- CuTa2O6 in No. 14: r2SCAN+U volume 11 Å³/atom
- La3Ag3Sc4Ge6O24 in I4122: r²SCAN shear modulus 54 GPa, Young's modulus 141 GPa
- Li5MgZnAs3 in No. 8: a fit to the RPA's screening (on r2SCAN's bands) inverse range of the screening 1.15 Å⁻¹
- Bi4CoRh3Te4 in R3: r2SCAN+rVV10 net magnetic moment 0.0 μB/atom
- ordered ScGe0.5Si0.5O in No. 115: r²SCAN bulk modulus 111 GPa
- MnWO4 in P2/c: HSE06 formation energy -2.2 eV/atom; vs experiment: formation enthalpy = -312.5 kcal/mol (298 K, combustion calorimetry)
- PdBe2 in No. 166: PBEsol density 7.01 g/cm³, energy above competing phases 45 meV/atom, states at Fermi level 0.32 per eV per atom
- Li2WN2 in No. 194, temperature: 300: Boltzmann equation in PET-MAD, on a structure that the potential relaxed and DFT didn't share of the lattice thermal conductivity that is tunnelling between modes at 300 K by the Boltzmann equation in a learned potential 0.23 %, share of the heat-carrying phonons' scattering that is by four-phonon collisions at 300 K by the Boltzmann equation in a learned potential 2.1 %, free path beyond which half of the heat is carried at 300 K by the Boltzmann equation in a learned potential 127.9 nm, lattice thermal conductivity along a at 300 K by the Boltzmann equation in a learned potential 88.07 W/(m K), lattice thermal conductivity along b at 300 K by the Boltzmann equation in a learned potential 88.07 W/(m K), lattice thermal conductivity along c at 300 K by the Boltzmann equation in a learned potential 13.21 W/(m K)